With hybrid DFT (HSE06), we obtain for rubidium uranate [I4/mmm, #139] a cell volume per atom of 19.0 Å^3/atom.

With DFT (r2SCAN), we obtain for YNiZn<sub>4</sub> [Cccm, #66] a cell volume per atom of 15.8 Å^3/atom.